Computed values

Task: estimate the hybrid DFT (HSE06) result for Al2SSe2 [No. 9].
Answer: theoretical bandgap 3.68 eV